orthorhombic Ba2Zn2Si3 (Cmcm)
functional: r²SCAN
formation energy: -0.32 eV/atom

Sm-type yttrium (R-3m)
functional: r²SCAN
formation energy: 0.00 eV/atom

AuAlBr3Cl (P1)
functional: r2SCAN+rVV10
formation energy: -0.93 eV/atom

orthorhombic RbRhF5 (Imma)
functional: r²SCAN
formation energy: -2.18 eV/atom

monoclinic BiCuRuO5 (C2/c)
functional: r2SCAN+U
formation energy: -1.05 eV/atom

monoclinic Cs2AgU3Se8 (Cm)
functional: r2SCAN+rVV10
formation energy: -1.34 eV/atom

triclinic MnNi6Ir2 (P-1)
functional: r²SCAN
formation energy: -0.06 eV/atom

cubic V6IrGe (Pm-3)
functional: r²SCAN
formation energy: -0.45 eV/atom

hexagonal KBeAs (P-6m2)
functional: r²SCAN
formation energy: -0.53 eV/atom

tetragonal LaNiPdSbAs (P4/nmm)
functional: r²SCAN
formation energy: -0.89 eV/atom

rhombohedral trinickel carbide
functional: r²SCAN
formation energy: 0.08 eV/atom
experiment: Ni3C (hexagonal, R-3c): formation enthalpy = 0.0933 eV/atom (298 K)

Co3Zn2Ge (C2/m)
functional: r²SCAN
formation energy: -0.02 eV/atom